Calculated properties

[G₀W₀@r2SCAN + r2SCAN relaxation energies] Aurivillius-phase SrBi₂Ta₂O₉ (space group Cmc2₁), interstitial Co atom (remark: a lower state may be missing; less sure for a partly filled d or f shell; the host's gap is unsure; not converged with the cell's size; not checked against measurements): trap level Et − Ev (2+/1+) = 2.63 eV
[HSE06] antimonselite (Sb₂Se₃), Gd substitutional on Sb, on the 4c site with 6 Se neighbours at a mean 2.95 Å (remark: the carriers may be the host's own; a charge may not be stable; 4f levels left out): trap level Et − Ev (0/2-) = 1.38 eV, trap depth Ec − Et (0/2-) = 0.06 eV
[r²SCAN] monoclinic HfO₂, Y–Cu complex (Y(Hf)–Cuᵢ), in its lowest form at each charge (remark: not checked against measurements): trap level Et − Ev (1+/0) = 1.96 eV, rate of change with pressure of ET − EV for the (+1/0) level = -20 meV/GPa, rate of change with pressure of EC − ET for the (+1/0) level = 25 meV/GPa
[r²SCAN] amorphous Si₂N₂O with one added Pt atom, mean over cells' lowest sites (remark: not checked against measurements; a learned potential made the glass; the guest binds to a flaw of the glass in some cells): trap level Et − Ev (1+/0) = 0.26 eV, acceptor ionization energy (0/1-) = 2.62 eV
[r2SCAN with HSE06 band edges] Al₇BN₈ (space group Cm), Ir substitutional on Al, an ordered alloy, on the 4b site with 4 N neighbours at a mean 1.90 Å (remark: spin-orbit coupling matters here, and is left out; less sure for a partly filled d or f shell; the host's gap may be too narrow): trap level Et − Ev (1-/2-) = 3.47 eV, trap depth Ec − Et (1-/2-) = 1.61 eV, trap level Et − Ev (2-/3-) = 4.13 eV, trap depth Ec − Et (2-/3-) = 0.95 eV
[DD-RSH-CAM] ordered In₀.₂₅Al₀.₇₅P (space group P4̄3m), Pd substitutional on Al, an ordered alloy (remark: less sure for a partly filled d or f shell): trap level Et − Ev (1+/0) = 0.59 eV, donor ionization energy (1+/0) = 1.95 eV, acceptor ionization energy (0/1-) = 1.07 eV, trap depth Ec − Et (0/1-) = 1.48 eV, trap level Et − Ev (1-/2-) = 1.92 eV, trap depth Ec − Et (1-/2-) = 0.63 eV
[r2SCAN+rVV10] palladium adatom on free-standing single-layer 1T-ZrS₂ (remark: such values missed their lab check): trap level Et − Ev (1+/0) = 0.05 eV, donor ionization energy (1+/0) = 1.49 eV, (+1/0) transition level referenced to vacuum = -6.75 eV
[r2SCAN+rVV10 with HSE06 band edges] α-GeSe (space group Pnma), Pt substitutional on Ge (remark: spin-orbit coupling matters here, and is left out; less sure for a partly filled d or f shell; a charge may not be stable): trap level Et − Ev (2-/3-) = 1.28 eV, trap depth Ec − Et (2-/3-) = 0.08 eV
[HSE06 (relaxed in HSE06)] interstitial O in amorphous InGaZnO4 (cooled at 270 K/ps), at a site where it rests at charge 0 as a peroxide ion, with O bonded to Zn at 2.01 Å, Zn at 2.05 Å, In at 2.34 Å, and O bonded to Zn at 2.06 Å, Ga at 2.14 Å (remark: a learned potential made the glass; not checked against measurements, and a related check on crystals missed; one site in one model; includes a lasting rearrangement of the glass): trap level Et − Ev (0/2-) = 1.43 eV
[HSE06] HfZrO4 (space group Cmmm), Rh on Zr's site (remark: less sure for a partly filled d or f shell; the host's gap may be too narrow): trap level Et − Ev (1+/0) = 0.96 eV, donor ionization energy (1+/0) = 4.40 eV, acceptor ionization energy (0/1-) = 1.72 eV, trap depth Ec − Et (0/1-) = 3.64 eV, trap level Et − Ev (1-/2-) = 3.96 eV, trap depth Ec − Et (1-/2-) = 1.39 eV
[DD-RSH-CAM + a hydrogenic model with r2SCAN's band mass] indium nitride (InN), Au substitutional on In (remark: an unsure finite-size correction; spin-orbit coupling matters here, and is left out; less sure for a partly filled d or f shell; this method missed its lab check): trap level Et − Ev (2+/1+) = 0.66 eV, trap depth Ec − Et (2+/1+) = 0.02 eV, trap level Et − Ev (1+/0) = 0.68 eV, donor ionization energy (1+/0) = 0.00 eV
[r2SCAN with HSE06 band edges + a hydrogenic model with r2SCAN's band mass] ordered In₀.₂₅Al₀.₇₅As (space group P4̄3m), Se substitutional on As, an ordered alloy (remark: this method missed its lab check): trap level Et − Ev (1+/0) = 2.10 eV, donor ionization energy (1+/0) = 0.05 eV
[HSE06] 4H-SiC, Si–O complex (Si(C)–Oᵢ), on the hexagonal site of C, net spin 1 μB at charge -1 and 0 μB at charge -2 (remark: one charge is never the lowest (negative U)): trap level Et − Ev (1-/2-) = 2.36 eV, trap depth Ec − Et (1-/2-) = 0.78 eV
[r²SCAN] β-Si₃N₄, Si–H complex (Si(N)–Hᵢ), on the N site with 3 Si neighbours at a mean 1.74 Å, net spin 1 μB at charge -1 and 0 μB at charge -2, in a metastable form at charge -1 (remark: one charge is never the lowest (negative U); the pair isn't bound at some charges; this method missed its lab check): trap level Et − Ev (1-/2-) = 2.80 eV, trap depth Ec − Et (1-/2-) = 2.18 eV
[G₀W₀@r2SCAN + r2SCAN relaxation energies] Si₂CN₄ (space group Aea2), interstitial B atom (remark: a lower state may be missing; a charge may not be stable; the host's gap may be too narrow; not converged with the cell's size; not checked against measurements): trap level Et − Ev (1+/0) = 3.97 eV, acceptor ionization energy (0/1-) = 3.84 eV
[r2SCAN+rVV10 with HSE06 band edges] ordered Ga₀.₅Al₀.₅Sb (space group P4̄m2), Zr substitutional on Al, an ordered alloy (remark: spin-orbit coupling matters here, and is left out; less sure for a partly filled d or f shell; this method missed its lab check): trap level Et − Ev (1+/0) = 0.67 eV, donor ionization energy (1+/0) = 0.43 eV